crystal & system & theory & remark & result \\
\hline
second intermediate in the aqueous cleavage of the Si-O bond of Si(OSiH3)2F-OSiH3 (a cluster model of SiO2) by H3PO4 with H3O⁺ & 3 further explicit waters, etchant at 1 mol/L, its parts already together, associative path; at this point: adduct & ωB97M-V/SMD//B3LYP-D4 & - & WBI(Si–O_leaving) 0.39; net atomic charge of the silicon centre from intrinsic atomic orbitals 1.93 e; charge of the departing O atom in the intrinsic atomic orbital basis -0.83 e \\
second transition state in the aqueous cleavage of the Si-O bond of Si(OSiH3)(OH)2-OSiH3 (a cluster model of SiO2) by acetic acid & 3 further explicit waters, etchant at 1 mol/L, associative path; at this point: H transfer & ωB97M-V/SMD//B3LYP-D4 & - & WBI(Si–O_leaving) 0.46; net atomic charge of the silicon centre from intrinsic atomic orbitals 1.87 e; charge of the departing O atom in the intrinsic atomic orbital basis -0.90 e \\
second transition state in the aqueous cleavage of the Si-O bond of Si(OH)3-OB(OH)3⁻ (a cluster model of borosilicate glass) by HF2⁻ & 3 further explicit waters, etchant at 1 mol/L, associative path; at this point: Si-O breaks and 2 H transfers & ωB97M-V/SMD//B3LYP-D4 & continuum solvation is poor at so high a charge & WBI(Si–O_leaving) 0.44; net atomic charge of the silicon centre from intrinsic atomic orbitals 1.90 e; charge of the departing O atom in the intrinsic atomic orbital basis -0.81 e \\
third intermediate in the aqueous cleavage of the Si-O bond of Si(OH)3-OGe(OH)3 (a cluster model of SiGe's oxide) by water (helped by H3PO4) & 3 further explicit waters, etchant at 1 mol/L, associative path; at this point: adduct & ωB97M-V/SMD//B3LYP-D4 & - & WBI(Si–O_leaving) 0.32; net atomic charge of the silicon centre from intrinsic atomic orbitals 1.89 e; charge of the departing O atom in the intrinsic atomic orbital basis -0.81 e \\
second intermediate in the aqueous cleavage of the Si-O bond of SiF3-OSi(OH)3 (a cluster model of SiO2) by water & 3 further explicit waters, in pure water, associative path; at this point: adduct & ωB97M-V/SMD//B3LYP-D4 & - & WBI(Si–O_leaving) 0.67; net atomic charge of the silicon centre from intrinsic atomic orbitals 2.02 e; charge of the departing O atom in the intrinsic atomic orbital basis -1.03 e \\
sixth transition state in the aqueous cleavage of the Si-O bond of Si(OH)F2-OSiH3 (a cluster model of SiO2) by two HF & 3 further explicit waters, etchant at 1 mol/L, its parts already together, associative path; at this point: Si-O breaks and H transfer & ωB97M-V/SMD//B3LYP-D4 & - & WBI(Si–O_leaving) 0.05; net atomic charge of the silicon centre from intrinsic atomic orbitals 2.06 e; charge of the departing O atom in the intrinsic atomic orbital basis -0.87 e \\
second transition state for Si–O bond cleavage by aqueous F⁻ in the SiO$_{2}$ cluster model Si(OH)F$_{2}$-OSiH$_{3}$ & 6 further explicit waters, etchant at 1 mol/L, associative path; at this point: Si-O forms & ωB97M-V/SMD//B3LYP-D4 & - & WBI(Si–O_leaving) 0.65; net atomic charge of the silicon centre from intrinsic atomic orbitals 1.97 e; charge of the departing O atom in the intrinsic atomic orbital basis -1.03 e; Wiberg bond order of the Si–O bond being formed 0.09 \\
third intermediate in the aqueous cleavage of the Si-O bond of Si(OH)2F-OSiH3 (a cluster model of SiO2) by water (helped by acetic acid) & 3 further explicit waters, etchant at 1 mol/L, associative path; at this point: adduct & ωB97M-V/SMD//B3LYP-D4 & - & WBI(Si–O_leaving) 0.39; net atomic charge of the silicon centre from intrinsic atomic orbitals 1.92 e; charge of the departing O atom in the intrinsic atomic orbital basis -0.87 e \\
third transition state in the aqueous cleavage of the Si-O bond of SiF3-OSi(OH)3 (a cluster model of SiO2) by HF with H3PO4 & 3 further explicit waters, etchant at 1 mol/L, its parts already together, associative path; at this point: H transfer & ωB97M-V/SMD//B3LYP-D4 & - & WBI(Si–O_leaving) 0.44; net atomic charge of the silicon centre from intrinsic atomic orbitals 2.00 e; charge of the departing O atom in the intrinsic atomic orbital basis -0.89 e \\
intermediate in the aqueous cleavage of the Si-O bond of Si(OH)3-OPO(OH)2 (a cluster model of phosphosilicate glass) by H3PO4 & 3 further explicit waters, etchant at 1 mol/L, associative path; at this point: adduct & ωB97M-V/SMD//B3LYP-D4 & - & WBI(Si–O_leaving) 0.59; net atomic charge of the silicon centre from intrinsic atomic orbitals 1.89 e; charge of the departing O atom in the intrinsic atomic orbital basis -0.98 e \\
the first intermediate in the aqueous cleavage of the Si-O bond of Si(OH)3-OAs(OH)2 (a cluster model of arsenic-doped oxide) by water & 3 further explicit waters, in pure water, associative path; at this point: adduct & ωB97M-V/SMD//B3LYP-D4 & - & WBI(Si–O_leaving) 0.60; net atomic charge of the silicon centre from intrinsic atomic orbitals 1.85 e; charge of the departing O atom in the intrinsic atomic orbital basis -0.96 e \\
the first transition state in the aqueous cleavage of the Si-O bond of Si(OSiH3)2F-OSiH3 (a cluster model of SiO2) by water & 3 further explicit waters, in pure water, associative path; at this point: Si-O forms & ωB97M-V/SMD//B3LYP-D4 & - & WBI(Si–O_leaving) 0.71; net atomic charge of the silicon centre from intrinsic atomic orbitals 1.95 e; charge of the departing O atom in the intrinsic atomic orbital basis -1.00 e; Wiberg bond order of the Si–O bond being formed 0.19 \\